Computed values

monoclinic Ga₂O₃, Ca_{Ga}–v_{O}, charge 0, spin 1/2, on the O site with 3 Ga at a mean 1.91 Å and the Ga site with 6 O at a mean 2.00 Å, about C1 symmetry, nucleus: O with 3 Ga at 1.83 to 1.96 Å, 3.26 Å from the atom with the most spin / DD-PBE0 on HSE06 geometries (remark: this charge is never the stable one) / a_iso(¹⁷O): -12.4 MHz / ¹⁷O anisotropic hfi parameter (A∥ − a)/2: -2.06 MHz / ¹⁷O quadrupolar coupling constant CQ: 4.88 MHz / integrated spin magnetization in the atom's Voronoi volume: 0.024 electrons
HfO2 (Pca21), Si on Hf's site next to a vacancy of O, charge -3, spin 1/2, on the O site with 3 Hf at a mean 2.10 Å, about C1 symmetry, nucleus: O with 1 Si at 1.79 Å and 2 Hf at 2.08 to 2.11 Å, 1.79 Å from the atom with the most spin / DD-PBE0 on HSE06 geometries (remark: the electron may be partly the host's own) / a_iso(¹⁷O): -25.8 MHz / ¹⁷O anisotropic hfi parameter (A∥ − a)/2: -3.51 MHz / ¹⁷O quadrupolar coupling constant CQ: -3.16 MHz / integrated spin magnetization in the atom's Voronoi volume: 0.025 electrons
rocksalt MgO, Sc_{Mg} defect, charge 0, spin 1/2, about D4h symmetry, nucleus: O with 6 Mg at 2.10 to 2.11 Å, 3.64 Å from the atom with the most spin, mean of 8 alike / DD-PBE0 on HSE06 geometries / a_iso(¹⁷O): -0.09 MHz / ¹⁷O anisotropic hfi parameter (A∥ − a)/2: -0.25 MHz / ¹⁷O quadrupolar coupling constant CQ: 0.04 MHz / integrated spin magnetization in the atom's Voronoi volume: 0.001 electrons
theta-Al₂O₃, Mg_{Al}–v_{O}, charge 0, spin 1/2, on the O site with 3 Al at a mean 1.83 Å and the Al site with 6 O at a mean 1.93 Å, about C1 symmetry, nucleus: O with 3 Al at 1.77 to 1.85 Å, 3.42 Å from the atom with the most spin / r2SCAN on HSE06 geometries (remark: this charge is never the stable one; in a test radical the isotropic part was over 25% off the all-electron value) / a_iso(¹⁷O): -18.2 MHz / ¹⁷O anisotropic hfi parameter (A∥ − a)/2: -3.15 MHz
alpha-quartz SiO₂, S_{O}–Zr_{Si}, charge +3, spin 1/2, about C1 symmetry, nucleus: O with 2 Si at 1.62 to 1.63 Å, 2.77 Å from the atom with the most spin / HSE06 hybrid DFT / a_iso(¹⁷O): -19.4 MHz / ¹⁷O anisotropic hfi parameter (A∥ − a)/2: -6.05 MHz / ¹⁷O quadrupolar coupling constant CQ: -5.29 MHz / η: 0.29 / integrated spin magnetization in the atom's Voronoi volume: 0.039 electrons / spin-up minus spin-down s occupation in the atom's PAW sphere: 0.002 electrons
m-ZrO₂, Ti_{Zr}–v_{O}, charge 0, spin 1, on the O site with 3 Zr at a mean 2.09 Å, about C1 symmetry, nucleus: O with 2 Zr at 2.03 to 2.09 Å and 1 Ti at 2.04 Å, 2.04 Å from the atom with the most spin / PBEsol on HSE06 geometries / a_iso(¹⁷O): 2.69 MHz / ¹⁷O anisotropic hfi parameter (A∥ − a)/2: -1.23 MHz / ¹⁷O quadrupolar coupling constant CQ: 0.95 MHz / integrated spin magnetization in the atom's Voronoi volume: 0.033 electrons
rutile SnO₂, Ga_{Sn}–Nb_{Sn}, charge +1, spin 1/2, about Cs symmetry, nucleus: O with 1 Ga at 2.17 Å and 2 Sn at 2.19 to 2.21 Å, with the most spin / r2SCAN on HSE06 geometries (remark: in a test radical the isotropic part was over 25% off the all-electron value) / a_iso(¹⁷O): -86.6 MHz / ¹⁷O anisotropic hfi parameter (A∥ − a)/2: -108 MHz
hexagonal La2O3 (P-3m1), Cr on La's site, charge -1, spin 2, about C1 symmetry, nucleus: O with 1 Cr at 2.11 Å and 5 La at 2.67 to 2.97 Å, 2.11 Å from the atom with the most spin / DD-PBE0 on HSE06 geometries / a_iso(¹⁷O): 0.86 MHz / ¹⁷O anisotropic hfi parameter (A∥ − a)/2: 1.35 MHz / ¹⁷O quadrupolar coupling constant CQ: -1.96 MHz / integrated spin magnetization in the atom's Voronoi volume: 0.031 electrons
cubic Y₂O₃, Si_{Y}–v_{O}, charge 0, spin 1/2, on the Y site with 6 O at a mean 2.28 Å, about C1 symmetry, nucleus: O with 3 Y at 2.17 to 2.20 Å, 3.36 Å from the atom with the most spin / HSE06 hybrid DFT (remark: this charge is never the stable one) / a_iso(¹⁷O): -6.57 MHz / ¹⁷O anisotropic hfi parameter (A∥ − a)/2: -1.60 MHz / ¹⁷O quadrupolar coupling constant CQ: 0.62 MHz / η: 0.59 / integrated spin magnetization in the atom's Voronoi volume: 0.022 electrons / spin-up minus spin-down s occupation in the atom's PAW sphere: 0.001 electrons
ordered Hf₀.₅Zr₀.₅O₂ (Pc, monoclinic), La_{Zr}–Si_{Hf}, polar orthorhombic phase, Hf and Zr in alternate (001) planes, charge 0, spin 1/2, about C1 symmetry, nucleus: O with 2 Hf at 2.09 to 2.22 Å, 1 O at 2.19 Å and 1 Zr at 2.20 Å, 2.19 Å from the atom with the most spin / DD-PBE0 on HSE06 geometries (remark: a lower, rearranged state exists) / a_iso(¹⁷O): -62.5 MHz / ¹⁷O anisotropic hfi parameter (A∥ − a)/2: -59.4 MHz / ¹⁷O quadrupolar coupling constant CQ: -4.50 MHz / integrated spin magnetization in the atom's Voronoi volume: 0.361 electrons
tetragonal GeO₂, Os_{Ge} defect, charge +1, spin 3/2, about D2h symmetry, nucleus: O with 3 Ge at 1.88 to 1.91 Å, 3.45 Å from the atom with the most spin, mean of 4 alike / HSE06 hybrid DFT (remark: the ground state is unsure) / a_iso(¹⁷O): -2.75 MHz / ¹⁷O anisotropic hfi parameter (A∥ − a)/2: -0.52 MHz / ¹⁷O quadrupolar coupling constant CQ: 8.17 MHz / η: 0.12 / integrated spin magnetization in the atom's Voronoi volume: 0.010 electrons / spin-up minus spin-down s occupation in the atom's PAW sphere: 0.001 electrons
anatase TiO₂, Al_{Ti}–Y_{Ti}, charge -1, spin 1/2, about Cs symmetry, nucleus: O with 1 Al at 1.89 Å and 2 Ti at 1.89 to 1.99 Å, 2.64 Å from the atom with the most spin, mean of 2 alike / DD-PBE0 on HSE06 geometries (remark: this charge is never the stable one) / a_iso(¹⁷O): -8.70 MHz / ¹⁷O anisotropic hfi parameter (A∥ − a)/2: -6.68 MHz / ¹⁷O quadrupolar coupling constant CQ: -1.06 MHz / integrated spin magnetization in the atom's Voronoi volume: 0.038 electrons
wurtzite ZnO (P6₃mc, hexagonal), Ag_{Zn}–Li_{Zn}, charge -1, spin 1/2, about Cs symmetry, nucleus: O with 2 Zn at 1.92 Å, 1 Ag at 2.02 Å and 1 Li at 2.09 Å, 2.02 Å from the atom with the most spin / PBEsol on HSE06 geometries / a_iso(¹⁷O): -10.6 MHz / ¹⁷O anisotropic hfi parameter (A∥ − a)/2: -31.1 MHz / ¹⁷O quadrupolar coupling constant CQ: -3.38 MHz / integrated spin magnetization in the atom's Voronoi volume: 0.198 electrons